DFT results

Ga6CaTe10 in #5, (11-1) surface plane by r2SCAN+rVV10 → surface energy per unit area 0.33 J/m^2
HfRu6P4 in P-6m2, (21-31) surface by DFT (r2SCAN) → surface energy per unit area 2.20 J/m^2
NaCs2AsBr6 in #225, (110) surface plane by r2SCAN+rVV10 → surface energy per unit area 0.25 J/m^2
Sc2Zr5O13 in R3, (02-21) surface by DFT (r2SCAN) → surface energy per unit area 1.38 J/m^2
AgSrGe2 in #63, (110) surface plane by DFT (r2SCAN) → surface energy per unit area 0.71 J/m^2
In3ZrMg2 in #123, (001) surface plane by DFT (r2SCAN) → surface energy per unit area 0.73 J/m^2
KSrN4 in I41/amd, (110) surface by r2SCAN+rVV10 → surface energy per unit area 0.53 J/m^2
NdCs2P5O15 in #9, (11-1) surface plane by DFT (r2SCAN) → surface energy per unit area 0.55 J/m^2
ZrHfSb in #139, (112) surface plane by DFT (r2SCAN) → surface energy per unit area 1.33 J/m^2
Cu3Au-type Pt3Ni, (221) surface plane by DFT (r2SCAN) → surface energy per unit area 1.91 J/m^2
RbO3 in #14, (11-2) surface plane by DFT (r2SCAN) (remark: may be polar) → surface energy per unit area 0.20 J/m^2
MnSnP2O8 in #11, (010) surface plane by r2SCAN+U → surface energy per unit area 0.57 J/m^2
Ca2Ni7P4 in Pmn21, (010) surface, no spin by DFT (r2SCAN) → surface energy per unit area 1.41 J/m^2
Sn4Li3Se8 in #12, (130) surface plane by r2SCAN+rVV10 → surface energy per unit area 0.41 J/m^2
Al4Fe3Mn2 in #164, (11-20) surface plane by DFT (r2SCAN) → surface energy per unit area 1.77 J/m^2
Mn6Co5Ge in P3m1, (11-20) surface by DFT (r2SCAN) → surface energy per unit area 2.16 J/m^2
SrPdIn6 in P4/mmm, (001) surface by r2SCAN+rVV10 → surface energy per unit area 0.76 J/m^2
Ti3SiN2 in #194, (10-11) surface plane by DFT (r2SCAN) → surface energy per unit area 1.91 J/m^2
LiMg3Zn in Cmcm, (100) surface by DFT (r2SCAN) → surface energy per unit area 0.80 J/m^2
Al2Sr3Ge4 in #12, (001) surface plane by DFT (r2SCAN) → surface energy per unit area 0.68 J/m^2
CuIn5Se4S4 in C2, (100) surface by DFT (r2SCAN) → surface energy per unit area 0.40 J/m^2
W4ZrO12 in #139, (100) surface plane by r2SCAN+rVV10 → surface energy per unit area 1.22 J/m^2
Cs2SiS3 in C2/m, (001) surface by r2SCAN+rVV10 → surface energy per unit area 0.26 J/m^2
FeSi-type RhSi, (201) surface plane by DFT (r2SCAN) → surface energy per unit area 1.74 J/m^2